DFT results

DFT (r2SCAN) gives the (110) surface of zinc-blende BP (space group F-43m) (6.4 Å film) a γ_surf of 2.08 J/m².